(0001) face of bare cobalt, ordered monolayer of the carboxylic acid C13H26O2 (R-COOH → RCOO* + ½ H2, R = dodecyl), 3.81 molecules per square nanometre, with 1 in the computational cell | r²SCAN+rVV10 on rev-vdW-DF2 geometries (remark: not checked against measurements; uncertain by about 0.2 μB) | adsorption-induced change in the spin magnetic moment of the ferromagnetic slab: 0.4 μB per molecule